Calculated properties

Task: estimate the HISS + transition-state theory with r²SCAN prefactors result for H at an interstitial site in amorphous Ga-Sn-Zn oxide (Ga:Sn:Zn = 1:2:4 at. ratio) (mean of the values at the individual sites) (remark: a learned potential made the glass; not checked against measurements; a larger cell would probably lower r2SCAN's barrier at some sites).
Answer: log10(rate/s⁻¹) at T = 100 °C, hydroxyl formation from H bound to metal, lowest-barrier hop, defect charge -1 -0.6, log10(rate/s⁻¹) at T = 250 °C, hydroxyl formation from H bound to metal, lowest-barrier hop, defect charge -1 3.4 and log10(rate/s⁻¹) at T = 400 °C, hydroxyl formation from H bound to metal, lowest-barrier hop, defect charge -1 5.7